compound & symmetry & system & method & remark & result & measured \\
\hline
ordered W0.5Mo0.5O3 & No. 38 & (001) in-plane biaxial strain of -1% & r²SCAN & without LO-TO splitting & highest-frequency Γ mode without LO–TO splitting 1012 cm⁻¹ & - \\
Al2Ga4P5As & No. 8 & (001) in-plane biaxial strain of +2% & PBEsol & - & atomic volume 21 A^3/atom & - \\
hcp Cu & No. 194 & (0001) in-plane biaxial strain of +2% & r²SCAN & without LO-TO splitting & highest-frequency Γ mode without LO–TO splitting 248 cm⁻¹ & - \\
cubic CdF2 & - & - & PBE & - & crystal density 6.071 g cm⁻³; average nearest-neighbor distance 2.373 Å; unit-cell edge length a 5.480 Å; mean distance d_avg of the 8 nearest atoms from the Cd site 2.373 Å & density = 6.33 g/cm³ (298 K), a = 5.4 Å (fluorite, 298 K) \\